Computed values

| Formula | Space group | Functional | Remark | Result |
|---|---|---|---|---|
| Mn₂Ir₃PdAu | Cmmm | r2SCAN | - | max. atomic moment 3.90 μ_B; J_s 0.00 T; absolute value of the spin polarization at E_F 0.00 %; energy change from FM to the most stable non-FM ordering -184 meV per magnetic atom |
| HgMnAs₄O₁₂ | P3̄1m | r²SCAN+U | - | max. atomic moment 4.34 μ_B; J_s 0.00 T; energy change from FM to the most stable non-FM ordering -2 meV per magnetic atom |
| Mn2Rh2Sb | P4/nmm | r2SCAN | - | max. atomic moment 4.17 μ_B; J_s 1.27 T; absolute value of the spin polarization at E_F 46 %; energy change from FM to the most stable non-FM ordering 5 meV per magnetic atom |
| KInB2N2 | P31m | r2SCAN | the magnetic order is undecided | max. atomic moment 0.10 μ_B; J_s 0.03 T; absolute value of the spin polarization at E_F 100 % |
| NbMnSi | Pnma | r2SCAN | - | max. atomic moment 2.40 μ_B; J_s 0.58 T; absolute value of the spin polarization at E_F 27 %; energy change from FM to the most stable non-FM ordering 41 meV per magnetic atom |
| Ru₂Nb₃O₁₀ | P4₂/mnm | SCAN | the magnetic order is undecided | max. atomic moment 0.31 μ_B; J_s 0.07 T; absolute value of the spin polarization at E_F 100 %; energy change from FM to the most stable non-FM ordering 3 meV per magnetic atom |
| Cs₆Ag₃MnTa₂Te₁₂ | Fddd | r²SCAN+rVV10 | - | max. atomic moment 3.18 μ_B; J_s 0.00 T; energy change from FM to the most stable non-FM ordering -11 meV per magnetic atom |
| BaLa₃Sb₂ | P4/nmm | r²SCAN+rVV10 | the magnetic order is undecided | max. atomic moment 0.39 μ_B; J_s 0.12 T; absolute value of the spin polarization at E_F 23 %; energy change from FM to the most stable non-FM ordering 0.0 meV per magnetic atom |
| Ni₁₇AgSn₄Se₄ | P4mm | r2SCAN | the magnetic order is undecided | max. atomic moment 0.30 μ_B; J_s 0.03 T; absolute value of the spin polarization at E_F 3 %; energy change from FM to the most stable non-FM ordering -1 meV per magnetic atom |
| Fe₂Pd₂Pt | P4/m | r2SCAN | - | max. atomic moment 3.36 μ_B; J_s 1.26 T; absolute value of the spin polarization at E_F 60 %; energy change from FM to the most stable non-FM ordering 63 meV per magnetic atom |
| Ni₃Ta₇O₂₀ | P2/c | r2SCAN | the magnetic order is undecided | max. atomic moment 1.59 μ_B; J_s 0.03 T; absolute value of the spin polarization at E_F 100 %; energy change from FM to the most stable non-FM ordering -3 meV per magnetic atom |
| Cu₁₃NiO₈ | Cm | r2SCAN | the magnetic order is undecided | max. atomic moment 1.11 μ_B; J_s 0.12 T; absolute value of the spin polarization at E_F 66 %; energy change from FM to the most stable non-FM ordering 2 meV per magnetic atom |